Computed values

A Zn atom (bonded to 4 O; 3.82 Å from the defect) at an O vacancy (charge 0; the missing O was bonded to 1 In, 1 Ga and 2 Zn; nearest metals Ga at 1.5 Å, Zn at 1.7 Å, In at 2.3 Å, Zn at 2.6 Å and Zn at 3.3 Å) in non-crystalline InGaZnO4 was studied in r²SCAN (remark: not checked against measurements; a learned potential made the glass; with the core hole its sign may differ), where its initial-state Zn 1s core-level binding energy shift relative to the Zn average in the defect-free film equals 0.46 eV and its initial-state zinc 1s core-electron binding energy minus that of the same atom without the defect equals -0.01 eV.

Within r²SCAN, a Zn atom (bonded to 3 O; to 4 O without the defect; 1.63 Å from the defect) at an O vacancy holding one H (charge -1; as H on metal; the missing O was bonded to 4 Zn; nearest metals Zn at 1.6 Å, Zn at 1.8 Å, Zn at 1.9 Å, Zn at 2.1 Å and Zn at 2.9 Å) in amorphous Ga-Zn oxide (Ga:Zn = 1:2) (remark: not checked against measurements; a learned potential made the glass; it may ionize in a larger cell; metals trap two of the electrons, and in HSE06 such forms are almost never as stable as charge +1; without the cell's charged background, about 0.2 eV higher per unit of positive charge; with the core hole its sign may differ) is found to have an initial-state Zn 1s core-level binding energy shift relative to the Zn average in the defect-free film of 0.32 eV and an initial-state zinc 1s core-electron binding energy minus that of the same atom without the defect of 0.46 eV.

Within r²SCAN, a Zn atom (bonded to 5 O; to 4 O without the defect; 3.99 Å from the defect) at interstitial H (charge -1; as H on metal; nearest metals Ga at 1.6 Å, Zn at 1.9 Å, Zn at 2.3 Å, In at 3.0 Å and Zn at 3.2 Å) in amorphous In-Ga-Zn-O (In:Ga:Zn = 1:1:2) (remark: not checked against measurements; a learned potential made the glass; usually not the lowest form at this charge; includes a lasting rearrangement of the glass; without the cell's charged background, about 0.2 eV higher per unit of positive charge; with the core hole its sign may differ) is found to have an initial-state Zn 1s core-level binding energy shift relative to the Zn average in the defect-free film of 0.04 eV and an initial-state zinc 1s core-electron binding energy minus that of the same atom without the defect of -0.12 eV.

Within r²SCAN, a Zn atom (bonded to 4 O and 1 H; to 5 O without the defect; 1.84 Å from the defect) at an O vacancy holding one H (charge +1; as H on metal; the missing O was bonded to 1 In and 2 Zn; nearest metals Zn at 2.0 Å, Zn at 2.2 Å, In at 2.5 Å, Zn at 3.0 Å and In at 3.1 Å) in amorphous In-Ga-Zn-O (In:Ga:Zn = 2:1:3) (remark: not checked against measurements; a learned potential made the glass; without the cell's charged background, about 0.2 eV higher per unit of positive charge; with the core hole its sign may differ) is found to have an initial-state Zn 1s core-level binding energy shift relative to the Zn average in the defect-free film of -0.13 eV and an initial-state zinc 1s core-electron binding energy minus that of the same atom without the defect of 0.41 eV.

A Zn atom (bonded to 4 O; 3.39 Å from the defect) at an O vacancy holding two H (charge +2; as one H on metal and a hydroxyl; the missing O was bonded to 1 In and 3 Zn; nearest metals Zn at 2.0 Å, Zn at 2.3 Å, Zn at 2.4 Å, In at 2.4 Å and Zn at 3.2 Å) in amorphous oxide of In and Zn in the atomic ratio 1:3 was studied in r²SCAN (remark: not checked against measurements; a learned potential made the glass; without the cell's charged background, about 0.2 eV higher per unit of positive charge; with the core hole its sign may differ), where its initial-state Zn 1s core-level binding energy shift relative to the Zn average in the defect-free film equals 0.45 eV and its initial-state zinc 1s core-electron binding energy minus that of the same atom without the defect equals 0.36 eV.

Within r²SCAN, a Zn atom (bonded to 4 O; 3.62 Å from the defect) at an O vacancy holding one H (charge +1; as H on metal; the missing O was bonded to 1 In and 4 Zn; nearest metals Zn at 1.8 Å, Zn at 2.2 Å, In at 2.2 Å, Zn at 2.6 Å and Zn at 2.7 Å) in amorphous oxide of In and Zn in the atomic ratio 1:5 (remark: not checked against measurements; a learned potential made the glass; without the cell's charged background, about 0.2 eV higher per unit of positive charge; with the core hole its sign may differ) is found to have an initial-state Zn 1s core-level binding energy shift relative to the Zn average in the defect-free film of -0.09 eV and an initial-state zinc 1s core-electron binding energy minus that of the same atom without the defect of -0.14 eV.

Within r²SCAN, a Zn atom (neighbours O at 1.91, 1.96, 2.04 and 2.06 Å; nearest metal In at 3.02 Å; 2.45 Å from the defect) at interstitial H (charge +1; as a hydroxyl; nearest metals Zn at 2.4 Å, Zn at 2.5 Å, In at 2.6 Å, In at 2.7 Å and In at 2.9 Å) in amorphous In-Zn oxide (In:Zn = 2:1) (remark: not checked against measurements; a learned potential made the glass; without the cell's charged background, about 0.2 eV higher per unit of positive charge; with the core hole its sign may differ) is found to have an initial-state Zn 1s core-level binding energy shift relative to the Zn average in the defect-free film of 0.42 eV and an initial-state zinc 1s core-electron binding energy minus that of the same atom without the defect of 0.45 eV.

Within r²SCAN, a Zn atom (bonded to 4 O; 3.14 Å from the defect) at an O vacancy (charge +2; the missing O was bonded to 2 Ga and 2 Zn; nearest metals Zn at 2.4 Å, Ga at 2.4 Å, Zn at 2.5 Å, Ga at 3.0 Å and Zn at 3.1 Å) in amorphous In-Ga-Zn-O (In:Ga:Zn = 1:3:6) (remark: not checked against measurements; a learned potential made the glass; without the cell's charged background, about 0.2 eV higher per unit of positive charge; with the core hole its sign may differ) is found to have an initial-state Zn 1s core-level binding energy shift relative to the Zn average in the defect-free film of 0.22 eV and an initial-state zinc 1s core-electron binding energy minus that of the same atom without the defect of 0.25 eV.

Within r²SCAN, a Zn atom (with a share of the trapped electrons; neighbours O at 1.88 and 1.94 Å; nearest metal In at 2.60 Å; 4.47 Å from the defect) at interstitial H (charge -1; as a hydroxyl; nearest metals Zn at 2.5 Å, In at 2.8 Å, In at 2.8 Å, Ga at 3.0 Å and Ga at 3.1 Å) in amorphous In-Ga-Zn-O (In:Ga:Zn = 4:1:1) (remark: not checked against measurements; a learned potential made the glass; it may ionize in a larger cell; metals trap two of the electrons, and in HSE06 such forms are almost never as stable as charge +1; without the cell's charged background, about 0.2 eV higher per unit of positive charge; with the core hole its sign may differ) is found to have an initial-state Zn 1s core-level binding energy shift relative to the Zn average in the defect-free film of 0.79 eV and an initial-state zinc 1s core-electron binding energy minus that of the same atom without the defect of 1.03 eV.

A Zn atom (bonded to 5 O; 2.57 Å from the defect) at an O vacancy holding two H (charge +2; as one H on metal and a hydroxyl; the missing O was bonded to 2 In and 2 Ga; nearest metals Ga at 1.8 Å, Ga at 2.2 Å, In at 2.4 Å, In at 2.5 Å and Zn at 3.5 Å) in amorphous In-Ga-Zn-O (In:Ga:Zn = 4:2:3) was studied in r²SCAN (remark: not checked against measurements; a learned potential made the glass; without the cell's charged background, about 0.2 eV higher per unit of positive charge; with the core hole its sign may differ), where its initial-state Zn 1s core-level binding energy shift relative to the Zn average in the defect-free film equals 0.11 eV and its initial-state zinc 1s core-electron binding energy minus that of the same atom without the defect equals 0.32 eV.

Within r²SCAN, a Zn atom (bonded to 4 O; 3.20 Å from the defect) at an O vacancy holding one H (charge -1; as H on metal; the missing O was bonded to 3 In and 1 Zn; nearest metals In at 1.7 Å, Zn at 2.1 Å, In at 2.5 Å, In at 2.6 Å and In at 3.4 Å) in amorphous In-Ga-Zn oxide (In:Ga:Zn = 5:1:3) (remark: not checked against measurements; a learned potential made the glass; it may ionize in a larger cell; metals trap two of the electrons, and in HSE06 such forms are almost never as stable as charge +1; without the cell's charged background, about 0.2 eV higher per unit of positive charge; with the core hole its sign may differ) is found to have an initial-state Zn 1s core-level binding energy shift relative to the Zn average in the defect-free film of -0.12 eV and an initial-state zinc 1s core-electron binding energy minus that of the same atom without the defect of 0.03 eV.

A Zn atom (bonded to 4 O; to 5 O without the defect; 3.99 Å from the defect) at interstitial H (charge -1; as H on metal; nearest metals Zn at 1.6 Å, In at 1.9 Å, Zn at 2.4 Å, Zn at 2.7 Å and In at 2.8 Å) in amorphous oxide of In and Zn in the atomic ratio 1:1 was studied in r²SCAN (remark: not checked against measurements; a learned potential made the glass; usually not the lowest form at this charge; without the cell's charged background, about 0.2 eV higher per unit of positive charge; with the core hole its sign may differ), where its initial-state Zn 1s core-level binding energy shift relative to the Zn average in the defect-free film equals 0.25 eV and its initial-state zinc 1s core-electron binding energy minus that of the same atom without the defect equals 0.28 eV.

A Zn atom (bonded to 4 O; 3.90 Å from the defect) at an O vacancy holding one H (charge +1; as H on metal; the missing O was bonded to 4 Zn; nearest metals Zn at 1.9 Å, Zn at 2.1 Å, Zn at 2.4 Å, Zn at 2.8 Å and Zn at 2.9 Å) in amorphous In-Ga-Zn oxide (In:Ga:Zn = 1:1:4) was studied in r²SCAN (remark: not checked against measurements; a learned potential made the glass; without the cell's charged background, about 0.2 eV higher per unit of positive charge; with the core hole its sign may differ), where its initial-state Zn 1s core-level binding energy shift relative to the Zn average in the defect-free film equals 0.00 eV and its initial-state zinc 1s core-electron binding energy minus that of the same atom without the defect equals -0.04 eV.

Within r²SCAN, a Zn atom (bonded to 4 O; to 5 O without the defect; 3.00 Å from the defect) at an O vacancy holding one H (charge -1; as H on metal; the missing O was bonded to 1 In, 1 Ga and 1 Zn; nearest metals Ga at 1.8 Å, Zn at 2.0 Å, In at 2.5 Å, Zn at 3.0 Å and Zn at 3.3 Å) in amorphous In-Ga-Zn-O (In:Ga:Zn = 2:1:2) (remark: not checked against measurements; a learned potential made the glass; it may ionize in a larger cell; metals trap two of the electrons, and in HSE06 such forms are almost never as stable as charge +1; includes a lasting rearrangement of the glass; without the cell's charged background, about 0.2 eV higher per unit of positive charge; with the core hole its sign may differ) is found to have an initial-state Zn 1s core-level binding energy shift relative to the Zn average in the defect-free film of 0.30 eV and an initial-state zinc 1s core-electron binding energy minus that of the same atom without the defect of 0.33 eV.

Within r²SCAN, a Zn atom (bonded to 4 O; 3.44 Å from the defect) at interstitial H (charge -1; as H on metal; nearest metals Zn at 1.7 Å, In at 2.0 Å, In at 2.6 Å, Zn at 3.0 Å and Ga at 3.1 Å) in amorphous In-Ga-Zn-O (In:Ga:Zn = 5:1:6) (remark: not checked against measurements; a learned potential made the glass; usually not the lowest form at this charge; without the cell's charged background, about 0.2 eV higher per unit of positive charge; with the core hole its sign may differ) is found to have an initial-state Zn 1s core-level binding energy shift relative to the Zn average in the defect-free film of -0.06 eV and an initial-state zinc 1s core-electron binding energy minus that of the same atom without the defect of 0.19 eV.

Within r²SCAN, a Zn atom (bonded to 4 O; 2.94 Å from the defect) at interstitial H (charge -1; as a hydroxyl; nearest metals Ga at 2.4 Å, Zn at 2.4 Å, Ga at 2.7 Å, Ga at 2.9 Å and Ga at 2.9 Å) in amorphous Ga-Zn oxide (Ga:Zn = 2:1) (remark: not checked against measurements; a learned potential made the glass; metals trap two of the electrons, and in HSE06 such forms are almost never as stable as charge +1; includes a lasting rearrangement of the glass; without the cell's charged background, about 0.2 eV higher per unit of positive charge; with the core hole its sign may differ) is found to have an initial-state Zn 1s core-level binding energy shift relative to the Zn average in the defect-free film of 0.26 eV and an initial-state zinc 1s core-electron binding energy minus that of the same atom without the defect of 0.65 eV.